Computed values

At the r2SCAN on r2SCAN+rVV10 geometries level, one N2 molecule in densified glassy SiO2 (diffusion bottleneck of a single cell, in an Si8O8 ring, centered 1.66 Å from the closest atom of the guest-free glass, closest contact d(N–O) = 2.49 Å) (remark: not checked against measurements; the glass is a bond-switching model) shows a permeation barrier (highest point on the lowest-barrier path through the glass, relative to the free gas) of 2.03 eV and an E_TS − E_min for diffusion (TS: highest point of the easiest path through the glass, min: lowest-energy site) of 1.92 eV. According to PBE0-D3(BJ) on r2SCAN+rVV10 geometries, one N2 molecule in borophosphosilicate glass with a 3:2:14 molar ratio of boron to phosphorus to silicon (model composition Si28B6P4O75) (remark: not checked against measurements; the glass is a bond-switching model) has a median permeation activation energy E_P (5 cells, maximum along the most favorable pathway through the glass, measured from the free gas) of 0.97 eV and an activation energy for diffusion, from the most stable site to the top of the easiest path through the glass (median of 5 cells) of 1.18 eV. At the r2SCAN on r2SCAN+rVV10 geometries level, one Ar atom in Si4O5N2 (amorphous) (remark: not checked against measurements; a learned potential made the glass) shows a median permeation activation energy E_P (5 cells, maximum along the most favorable pathway through the glass, measured from the free gas) of 2.42 eV and an activation energy for diffusion, from the most stable site to the top of the easiest path through the glass (median of 5 cells) of 2.47 eV. At the rev-vdW-DF2 on r2SCAN+rVV10 geometries level, one Xe atom in hydrogenated amorphous silicon carbonitride (SiCN:H) with 39% H (modelled as Si36N22C28H54) (at one cell's bottleneck, in a ring of 13 Si, 10 C and 3 N atoms, centred 1.63 Å from the nearest atom of the undisturbed glass, closest contact Xe to H 2.60 Å) (remark: not checked against measurements; the glass is a bond-switching model) shows a permeation barrier (highest point on the lowest-barrier path through the glass, relative to the free gas) of 1.55 eV and an E_TS − E_min for diffusion (TS: highest point of the easiest path through the glass, min: lowest-energy site) of 1.73 eV.